DFT results

Task: estimate the HSE06 result for nickel diarsenide (NiAs2) in #58 (constrained to the NiP2 lattice).
Answer: mean density of states in a window of roughly ±0.2 eV centred on EF 0.205 states/eV per atom

Q: What does rev-vdW-DF2 give for 2-manganese tetraphosphide in #2 (-1% (010) biaxial strain)?
A: The calculated energy band gap is 0.51 eV.
When unstrained MnP4 (monoclinic 8-layer (8L), C2/c) is measured, the band gap is 0.28 eV (single crystal, thermal gap, twice the resistivity activation energy, resistivity vs temperature).

Q: What does r2SCAN give for Ir2RhAl3 in Cmmm (+2% biaxial strain in the (001) plane)?
A: The wavenumber of the lowest-lying optical phonon at the Brillouin zone centre (negative if imaginary) is 107.2 1/cm.

Q: What does HSE06 give for InMgNi2 in #123?
A: The wavenumber of the lowest-lying optical phonon at the Brillouin zone centre (negative if imaginary) is 87.82 1/cm.

Task: estimate the MACE-MPA-0 (machine-learned potential) result for TaNi5 in Cmmm.
Answer: wavenumber of the lowest-lying optical phonon at the Brillouin zone centre (negative if imaginary) 129.8 1/cm

Q: What does r2SCAN+rVV10 give for Ca2NiPdZn in #44 (+1.5% (001) biaxial strain)?
A: The atomic volume is 20.1 A^3/atom.

Q: What does LAK give for Hf3Zn in #123?
A: The mean density of states in a window of roughly ±0.2 eV centred on EF is 0.840 states/eV per atom and the avg. Fermi velocity vF is 3.209 10⁵ m/s.

Task: estimate the LDA result for TaRhIr2 in P4/mmm (remark: without LO-TO splitting).
Answer: highest Γ-point phonon frequency 219 1/cm

Task: estimate the PET-OMat-S (machine-learned potential) result for AsGaIn2N2 in #156.
Answer: wavenumber of the lowest-lying optical phonon at the Brillouin zone centre (negative if imaginary) 25.02 1/cm

Q: What does HSE06+BSE give for 8H-carborundum (+3% [1-100] uniaxial strain, lateral dimensions fixed)?
A: The 589 nm refractive index with excitonic contributions included is 2.749.
When unstrained SiC (wurtzite, P63mc) is measured, the refractive index is 2.648 (at 589.5 nm).

Q: What does r2SCAN+D3(BJ) give for Ti2MoS5Se in Cm (on the lattice of W2MoS5Se) (remark: without LO-TO splitting)?
A: The highest Γ-point phonon frequency is 423 1/cm.

Task: estimate the PBEsol result for Ni3Rh in Pm-3m.
Answer: Debye temperature derived from elastic moduli 475.9 K